DFT results

compound; space group; system; theory; remark; ΔE_sub [eV]
LaNi2SnSi; I4mm, no. 107; Ga_Si, 1 of 5 replaced; DFT-PBEsol; doubtful: it includes the strain energy of another functional's geometry; 0.52
NbMo2CN2; P3m1, no. 156; P_C, 1 of 4 replaced; DFT (r2SCAN); -; 1.19
Bi3SbTe6; Cm, no. 8; Br_Te (site 1 of 6), 1 of 18 replaced; PBE+D3(BJ); -; -0.35
ThIr3B2; P6/mmm, no. 191; Pd_Ir, 1 of 18 replaced; MACE-MPA-0 (machine-learned potential); -; 0.64
delta′-Ti2N; -; O_N, 1 of 10 replaced; DFT (r2SCAN); -; -1.46
Au5Sb; R32, no. 155; Pb_Sb, 1 of 4 replaced; PBE+D3(BJ); doubtful: it includes the strain energy of another functional's geometry; -0.07
LiAlO2; P41212, no. 92; Sn_Al, 1 of 8 replaced; DFT (r2SCAN); -; 6.54
ordered Ge0.5Si2.5N4; I-4, no. 82; Ga_Si (site 1 of 2), 1 of 10 replaced; PBE+D3(BJ); doubtful: it includes the strain energy of another functional's geometry; 3.07